Calculated properties

r2SCAN meta-GGA run on amorphous In-Ga oxide (In:Ga = 3:1), Ga atom (bonded to 5 O at 1.86 to 2.00 Å), defect-free, quenched sample 7 (remark: such values missed their lab check; a learned potential made the glass) finished: ⁷¹Ga C_Q = 19.5 MHz, EFG asymmetry parameter η = 0.67
G₀W₀@r²SCAN + r²SCAN+rVV10 relaxation energies run on Mg3CdTe4 (No. 215), Cu(Mg), ordered alloy (remark: spin-orbit coupling matters here, and is left out; less sure for a partly filled d or f shell; the host's gap may be too narrow; not converged with the cell's size; not checked against measurements) finished: (0/1−) acceptor level above the valence band = 1.15 eV
r2SCAN meta-GGA run on amorphous Ga2O3, O atom (bonded to 3 Ga at 1.84 to 1.94 Å) (the highest in coupling of 3 such), undefected host, quenched structure no. 7 (remark: such values missed their lab check; a learned potential made the glass) finished: ¹⁷O NMR quadrupolar coupling parameter C_Q = 6.92 MHz, EFG asymmetry parameter η = 0.23
r²SCAN+rVV10 run on GaAs(110) clean surface, neutral Bi atom on As's site, 1.35 nm² supercell (remark: this method missed its lab check) finished: surface segregation energy from the 6th atomic layer, negative if favorable = -0.83 eV, energy change on moving the atom from the sixth layer to the second layer = -0.14 eV, E_seg(6→3), negative = favourable = -0.12 eV, fourth-layer segregation energy, referenced to the sixth layer, negative if favourable = -0.03 eV
HSE06 on r²SCAN geometries run on amorphous gallium-zinc oxide (2:1 Ga:Zn), Ga atom (bonded to 4 O; to 5 O without the defect; 3.70 Å from the defect) at interstitial H (charge +1; as a hydroxyl; nearest metals Ga at 2.4 Å, Ga at 2.5 Å, Zn at 2.5 Å, Ga at 2.6 Å and Ga at 3.4 Å) (remark: such values missed their lab check; a learned potential made the glass; includes a lasting rearrangement of the glass) finished: ⁷¹Ga C_Q = 20.0 MHz
HSE06 on r²SCAN geometries run on In-Ga-Zn oxide (amorphous, 1:4:1 metal atomic ratio), O atom (bonded to 1 In and 2 Ga; 3.88 Å from the defect) at interstitial H (charge -1; as a hydroxyl; nearest metals Ga at 2.5 Å, In at 2.7 Å, In at 2.8 Å, In at 3.2 Å and Ga at 3.2 Å) (remark: such values missed their lab check; a learned potential made the glass; metals trap two of the electrons, and in HSE06 such forms are almost never as stable as charge +1) finished: ¹⁷O NMR quadrupolar coupling parameter C_Q = 4.99 MHz
GGA-PBEsol run on 5-atom Zn cluster on β-Si3N4(10-10) with 4.5 NH2 and 4.5 NH per nm², lowest-lying isomer found, unreacted with the support (remark: the same calculation in r2SCAN+rVV10 missed its lab check) finished: binding energy per atom relative to isolated adatoms (positive = bound) = 0.48 eV, formation energy per atom relative to the bulk metal = 0.99 eV, E_bind per atom, free-atom reference (positive = stable) = 0.59 eV, fragmentation energy into adsorbed clusters of 3 and 2 atoms = 1.37 eV
optB88-vdW//rev-vdW-DF2 run on *Mo(NH)(CO)4 → *Mo(NH)(CO)3 + *CO on β-Mo2N(001) (Mo/N-terminated) (remark: this method puts whole depositions too far uphill) finished: surface reaction energy ΔE, each adsorbate in its own cell = -0.37 eV
RPBE ΔSCF on r²SCAN+rVV10 geometries run on clean (111) surface of palladium, Cl atom (bonded to 3 Pd of the surface) of reacted HCl (split into Cl (on Pd) and H (on Pd)), areal coverage of 0.95 per square nanometer (remark: other products may be lower) finished: binding energy of the Cl 2p3/2 photoemission line (zero at the Fermi level, calibrated using one measured line) = 198.04 eV
r2SCAN meta-GGA run on In-Ga-Zn oxide (amorphous, 3:1:1 metal atomic ratio), Ga atom (bonded to 5 O; 3.72 Å from the defect) at interstitial H (charge -1; as a hydroxyl; nearest metals Ga at 2.5 Å, In at 2.6 Å, In at 2.7 Å, Zn at 2.8 Å and In at 2.8 Å) (remark: such values missed their lab check; a learned potential made the glass; it may ionize in a larger cell; metals trap two of the electrons, and in HSE06 such forms are almost never as stable as charge +1) finished: ⁷¹Ga C_Q = -22.5 MHz, EFG asymmetry parameter η = 0.66
r²SCAN+rVV10 run on Pt(MeCp)Me3 adsorbed on hydroxylated bixbyite In2O3(111), with 3.4 bridging OH per nm², coverage 0.56 × 10¹⁴ cm⁻², molecular state finished: E_def,surf = 0.07 eV, E_def(adsorbate) = 0.04 eV, adsorbate-slab interaction energy, excluding deformation energies = -1.12 eV, nonlocal vdW term of the adsorption energy = -0.58 eV
HSE06 ΔSCF on r²SCAN geometries run on a-InGaZnO4 (cooling rate 3 K/ps), metal with a share of the trapped electrons at interstitial H (charge -1; with two electrons trapped on metals) (remark: not checked against measurements; a learned potential made the glass; some sites may ionize in a larger cell; most sites include a lasting rearrangement of the glass; most sites are probably less stable than at charge +1) finished: intersite spread in the chemical shift of the Ga 2p photoelectron binding energy (1σ, restricted to the 11 sites where that atom is Ga) = 0.31 eV, intersite spread in the chemical shift of the Zn 2p photoelectron binding energy (1σ, restricted to the 6 sites where that atom is Zn) = 0.15 eV
r2SCAN meta-GGA run on Pt (Fm-3m), He trapped at a vacancy, He next to 12 Pt (remark: run without spin, though r2SCAN would give the crystal moments) finished: smallest ħω of the three localized He modes in a rigid host lattice = 57 meV, ħω_2 of He in the frozen host (ω1 ≤ ω2 ≤ ω3) = 57 meV, highest vibrational mode energy ħω of He (host atoms fixed) = 57 meV
RPBE//rev-vdW-DF2 run on reaction Ir(MeCp)(chd)* → Ir(MeCp)* + chd* on Ir(111) precovered with 1.2 (MeCp) per nm², 1.61 nm² cell, chd: 1,3-cyclohexadiene (remark: the path may rise further; only an estimate, as no saddle converged; the reactant is unbound in this method, so this means little) finished: ETS − EIS, with the adsorbed reactant as initial state = 1.79 eV
r²SCAN on HSE06 geometries run on wurtzite AlN (No. 186), C(N)–C(N) complex, charge +1, spin 1/2, about Cs symmetry, nucleus: Al with 3 N at 1.86 to 1.91 Å and 1 C at 2.16 Å, 2.16 Å from the atom with the most spin, mean of 2 alike (remark: this charge is never the stable one; the isotropic part lacks core polarization) finished: a_iso(²⁷Al) = 74.2 MHz, ²⁷Al dipolar hyperfine coupling b (A∥ = a_iso + 2b) = 8.89 MHz
RPBE on rescaled r²SCAN geometries run on ScAl (No. 221), free-standing (111) slab, 1.07 nm thick,, 11 atomic planes, both outermost planes Al, [1-21] transport at 300 K (remark: not checked against measurements) finished: width-normalized ballistic conductance = 4.79 G₀/nm, Sharvin conductance per unit cross section GSh/A = 0.343 ×10¹⁵ S/m², ballistic conductance per unit area relative to bulk = 0.893, conductivity normalised by its bulk value at the same constant τ = 0.522
PBEsol on HSE06 geometries run on zinc-blende GaAs (F-43m), Au on Ga's site, charge +1, spin 3/2, about C3v symmetry, nucleus: As with 4 Ga at 2.45 to 2.46 Å, 6.17 Å from the atom with the most spin, mean of 3 alike (remark: the ground state is unsure; not a gapped ground state in this method; the isotropic part lacks core polarization; in a test radical the isotropic part was over 25% off the all-electron value) finished: ⁷⁵As isotropic hfcc = 9.62 MHz, axial component T of the As-75 hyperfine tensor (A∥ = a_iso + 2T) = 4.17 MHz
RPBE//rev-vdW-DF2 run on the reaction SiCH3* → CH3* + Si* on Si-terminated TaSi2(10-12) precovered with 11.8 Si per nm², 1.53 nm² cell (remark: not checked against measurements; the surface itself rearranges) finished: surface reaction energy ΔE, each adsorbate in its own cell = -0.39 eV
RPBE//rev-vdW-DF2 run on adsorbed CH3O on Ru(0001) with preadsorbed O at 9.8 atoms/nm², supercell area of 1.02 nm² (remark: the same calculation in rev-vdW-DF2 missed its lab check on clean surfaces) finished: ΔEf (vs. CH4(g), H2O(g), H2(g)) = 1.54 eV, ΔE_ads relative to the clean surface (positive = weaker adsorption) = 0.36 eV
RPBE//rev-vdW-DF2 run on (CH3)3CNH2 adsorbed on Rh(111) precovered with 1.9 acac per nm², 1.57 nm² cell, acac: acetylacetonate (remark: the same calculation in rev-vdW-DF2 missed its lab check on clean surfaces; the clean surface's cell may differ in width) finished: ΔE_ads relative to the clean surface (positive = weaker adsorption) = 0.46 eV
HSE06 on r²SCAN geometries run on amorphous indium-zinc oxide (1:5 In:Zn), Zn atom (bonded to 4 O; 2.09 Å from the defect) at an O vacancy (charge +2; the missing O was bonded to 4 Zn; nearest metals Zn at 2.1 Å, Zn at 2.4 Å, Zn at 2.5 Å, Zn at 3.1 Å and Zn at 3.2 Å) (remark: such values missed their lab check; a learned potential made the glass; includes a lasting rearrangement of the glass) finished: ⁶⁷Zn quadrupole coupling C_Q (eQV_zz/h) = 39.2 MHz
PBEsol ΔSCF on r²SCAN+rVV10 geometries run on fluorinated monoclinic HfO2(-111) surface (18.3 F/nm²), O atom (bonded to H and O) of intact adsorbed H2O2, areal coverage of 0.76 per square nanometer (remark: not checked against measurements; the surface is metastable, as it has a lower form; a bond of the surface opens; less sure, as electrons probably drifted into a level that the hole pulls down) finished: O 1s binding energy shift relative to the O atom bonded to H and O in gas-phase H2O2 = 0.39 eV
RPBE//r²SCAN+rVV10 run on (101) face of α-cristobalite SiO2 carrying 4.9 NH2 per nm², etch step (*O)2Si(OH)2 + H2O(g) + H2O(g) → (*O)Si(OH)3 + *OH + H2O(g) (H2O breaking the Si-O back bond, with a second H2O as the proton's relay; once the site has reacted with 1 H2O), cell area 1.63 nm² (remark: not checked against measurements; the surface is metastable, as it has a lower form) finished: simultaneous adsorption energy of both reactant molecules (below zero when bound) = -0.31 eV, relative energy of the separated products (separated reactants = 0) = 0.53 eV, reaction energy from separated reactants to separated products at the most favorable site found = -0.12 eV, energy change on forming the adsorbed products from the separated reactants = 0.19 eV
r²SCAN with half a core hole run on amorphous In-Ga oxide (In:Ga = 2:1), O atom (neighbours In at 2.08 Å (which has 5 O), In at 2.11 Å (5 O), In at 2.18 Å (6 O); 2.24 Å from the defect) at an O vacancy (charge +2; the missing O was bonded to 3 In; nearest metals In at 2.2 Å, In at 2.3 Å, In at 2.5 Å, In at 3.4 Å and In at 3.4 Å) (remark: such values missed their lab check; a learned potential made the glass) finished: chemical shift of the O K absorption edge onset vs. the same atom with the defect absent = -0.32 eV, O K-edge absorption centroid shift relative to the same atom without the defect = 0.32 eV
HSE06 hybrid DFT run on rock-salt MgO, B(Mg)–Al(Mg) complex, charge +1, spin 1/2, about Cs symmetry, nucleus: O with 1 Al at 1.91 Å and 4 Mg at 1.99 to 2.17 Å, 2.76 Å from the atom with the most spin, mean of 2 alike (remark: the sign means little, as η is near 1) finished: ¹⁷O NQCC = -2.58 MHz, EFG asymmetry parameter η = 0.90
r2SCAN meta-GGA run on monoclinic ZrO2, N(O)–N(O) complex, charge +1, at a 3-fold site of O, C1 symmetry, atom: one of the defect's two N, with 1 N, 3 Zr and 3 O as neighbours finished: maximum eigenvalue of the atom's 3×3 on-site Hessian block (all other atoms frozen) = 36.7 eV/Å², self-force constant along the middle principal axis with the rest of the lattice frozen = 14.8 eV/Å², on-site force constant along the softest direction (all other atoms fixed) = 10.2 eV/Å²
RPBE on r²SCAN geometries run on Ta4N3 (No. 139), Ru(i), vacancy-ordered B1 superstructure (remark: not checked against measurements) finished: solution energy of Ru relative to bulk Ru = 5.71 eV
HSE06 ΔSCF on r²SCAN geometries run on 3C-GaP, V(P)–Zn(Ga) complex, charge 0, atom: Ga with 3 P at 2.39 to 2.47 Å and 1 Ga at 3.07 Å, 2.0 Å from the defect (remark: such values missed their lab check, which had only other elements; one k-point can split like atoms by about 0.3 eV) finished: Ga 2p XPS chemical shift relative to the defect-free host = -0.12 eV
HSE06 hybrid DFT run on BN (No. 216), vanadium substitutional on B, charge state 0, S = 1, approximately Td symmetry finished: integrated spin density summed over all B sites = 0.13 electrons, integrated spin density summed over all N sites = 0.08 electrons, integrated spin density summed over all V sites = 1.79 electrons
r2SCAN meta-GGA run on amorphous gallium-zinc oxide (5:1 Ga:Zn), O atom (bonded to 3 Ga; 2.78 Å from the defect) at an O vacancy holding one H (charge -1; as H on metal; the missing O was bonded to 3 Ga; nearest metals Ga at 1.5 Å, Ga at 1.5 Å, Ga at 1.8 Å, Ga at 3.3 Å and Ga at 3.5 Å) (remark: such values missed their lab check; a learned potential made the glass; metals trap two of the electrons) finished: ¹⁷O NMR quadrupolar coupling parameter C_Q = 4.68 MHz, EFG asymmetry parameter η = 0.04
harmonic transition-state theory on rev-vdW-DF2 run on the reaction MoCl4* + H* → MoCl3* + HCl* on Si-terminated Mo3Si(110) precovered with 14.8 H per nm², 1.35 nm² cell (remark: this method missed its lab check on clean surfaces' barriers; an adsorbed state may be short-lived; the layer rearranges into a higher form than its reference, and a lower one may exist; the barrier may be too low, as DFT didn't follow the whole path; only an estimate, as no saddle converged; may be too fast, as any rise to the separated fragments isn't counted) finished: log10 of the forward rate constant in s⁻¹ at 200 °C, per site at unit coverages = -13.9, log10 of the forward rate constant in s⁻¹ at 300 °C, per site at unit coverages = -9.1, log10 of the forward rate constant in s⁻¹ at 400 °C, per site at unit coverages = -5.7
r2SCAN meta-GGA run on an extra In atom in amorphous TaB2, relaxed from the largest voids, mean over sites (remark: a learned potential made the glass) finished: Bader charge of In at rest = 0.32 e, Bader volume of In at its equilibrium site = 15.2 Å^3, local magnetic moment of In in the relaxed position = 0 μ_B, separation of the indium atom from its closest neighbor in the relaxed state = 2.21 Å